Simulation summary

C19H13ClO (space group Pc, No. 7); r2SCAN+rVV10; quadrupole coupling size (Cl) 67.1 MHz; highest NQR line (Cl) 33.6 MHz
HgGaSCl (space group P3m1, No. 156); r2SCAN+rVV10; quadrupole coupling size (S) 12.1 MHz; highest NQR line (S) 6.05 MHz; field gradient Vzz (Cl) 21.5 ×10²¹ V/m²; field gradient's asymmetry (Cl) 0.00; quadrupole coupling size (Cl) 42.4 MHz; highest NQR line (Cl) 21.2 MHz
GeH2I2 (space group C2/m, No. 12); r2SCAN+rVV10; quadrupole coupling size (H) 0.224 MHz; highest NQR line (H) 0.168 MHz; field gradient Vzz (I) 1.01 ×10²¹ V/m²; field gradient's asymmetry (I) 0.06; quadrupole coupling size (I) 16.8 MHz; highest NQR line (I) 5.05 MHz
BaCo2S3 (space group Cmcm, No. 63); DFT (r2SCAN); quadrupole coupling size (Co) 33.4 MHz; highest NQR line (Co) 7.04 MHz
Sr(SeH)I (space group P6_3mc, No. 186); r2SCAN+rVV10; quadrupole coupling size (H) 0.125 MHz; highest NQR line (H) 0.094 MHz; field gradient Vzz (Se) 37.6 ×10²¹ V/m²; field gradient's asymmetry (Se) 0.00; field gradient Vzz (I) -2.45 ×10²¹ V/m²; field gradient's asymmetry (I) 0.00
C10H9NO3S (space group P-1, No. 2); r2SCAN+rVV10; quadrupole coupling size (S) 9.42 MHz; highest NQR line (S) 4.75 MHz
InGeTaO6 (space group P-31c); DFT (r2SCAN); quadrupole coupling size (Ge) 2.07 MHz; highest NQR line (Ge) 0.346 MHz; field gradient Vzz (Ta) 19.8 ×10²¹ V/m²; field gradient's asymmetry (Ta) 0.00; quadrupole coupling size (Ta) 1519 MHz; highest NQR line (Ta) 326 MHz
Cu2ZnSbS4 (space group I-42m, No. 121); DFT (r2SCAN); quadrupole coupling size (Zn) 2.87 MHz; highest NQR line (Zn) 0.861 MHz; field gradient Vzz (Sb) 3.21 ×10²¹ V/m²; field gradient's asymmetry (Sb) 0.00; quadrupole coupling size (Sb) 42.1 MHz; highest NQR line (Sb) 12.6 MHz
RbKFeCl4 (space group P2_1, No. 4); r2SCAN+U+rVV10; quadrupole coupling size (K) 1.37 MHz; highest NQR line (K) 0.689 MHz; field gradient Vzz (Fe) 18.9 ×10²¹ V/m²; field gradient's asymmetry (Fe) 0.12
Ca2GdTaO6 (space group Pc, No. 7); DFT (r2SCAN); quadrupole coupling size (Ta) 693 MHz; highest NQR line (Ta) 141 MHz
Li2Mn2Cl7 (space group C2/m, No. 12); r2SCAN+U+rVV10; quadrupole coupling size (Mn) 26.7 MHz; highest NQR line (Mn) 7.27 MHz
MgPd2Cu2 (space group C2/m, No. 12); DFT (r2SCAN); quadrupole coupling size (Pd) 51.6 MHz; highest NQR line (Pd) 14.4 MHz; field gradient Vzz (Cu) 0.83 ×10²¹ V/m²; field gradient's asymmetry (Cu) 0.94; quadrupole coupling size (Cu) 4.40 MHz; highest NQR line (Cu) 2.50 MHz